Q: What does DFT (PBEsol) give for the hexagonal lithium iodate (10-10) surface (18.7 Å thick film)?
A: The ionization potential is 6.50 eV.

Q: What does DFT-LDA give for Br2Cl4Cs2Te (I4/mmm)?
A: The calculated bandgap is 2.28 eV.

Task: estimate the rVV10 result for tin sesquiselenide (Sn2Se3) (R-3m) (remark: without LO-TO splitting).
Answer: highest phonon wavenumber at q = 0 (without LO–TO splitting) 186 cm^-1

Task: estimate the EAM (force field) result for the (110) surface of AuCu (Pm-3m) (8.6 Å film).
Answer: surface energy σ 1.32 J/m²

Q: What does GAM give for Ge substituting for Sb in Pt6CuSb (Fm-3m) (1 in 4)?
A: The average DOS within approximately ±0.4 eV of the Fermi level is 0.761 states/eV per atom.

Q: What does r2SCAN+SOC give for Si replacing Ga (Si_Ga) (next to 1 As and 3 Sb) in As3Ga3InSb (P3m1) (1 of 12 replaced) (remark: doubtful: it includes the strain energy of another functional's geometry)?
A: The substitution energy is 1.25 eV.

Task: estimate the HSE06 hybrid DFT result for a neutral P vacancy (4-fold site) in CaP4 (P21/c) (30-atom cell).
Answer: calculated largest eigenvalue gap in the neighborhood of the Fermi level 0.680 eV, calculated HOMO-LUMO energy gap ΔEHL 0.680 eV, total magnetic moment per cell 1 μ_B and largest atomic spin magnetic moment 0.278 μ_B

Task: estimate the HSE06 hybrid DFT result for Ag replacing Si (Ag_Si) in alpha-iron disilicide (1 of 16 replaced).
Answer: substitution energy 1.71 eV

Task: estimate the PET-OMAD-S (machine-learned potential) result for Ir substituting for Pt in ZrPt2Ag (I4/mmm) (1 in 16).
Answer: substitution energy 0.73 eV

Q: What does r2SCAN meta-GGA give for a neutral Rb vacancy in Rb2TeN2 (C2/c) (30-atom cell, from the pure elements)?
A: The defect formation energy is 2.94 eV.

Task: estimate the DFT (PBEsol) result for the AgAuGaSc (110) surface (F-43m) (6.9 Å thick film) (remark: doubtful: the cells may differ in a second way, such as a distortion that only some of them made, so their differences needn't come from the stated change).
Answer: surface energy σ 1.18 J/m²

Task: estimate the DFT (PBEsol) result for As replacing Sn (As_Sn) (4-fold site) in GaLa2Rh4Sn3 (C222) (1 of 9 replaced).
Answer: average DOS within approximately ±0.4 eV of the Fermi level 0.672 states/eV per atom